KMo$_2$Mn$_2$O$_{10}$ (C2/m) by DFT-r2SCAN -> calculated band gap on the k-point mesh, which may exceed the true gap (0 if below 0.1 eV) 0.00 eV
LaNi$_3$B$_4$O$_{12}$ (R32) by DFT-r2SCAN -> calculated band gap on the k-point mesh, which may exceed the true gap (0 if below 0.1 eV) 0.00 eV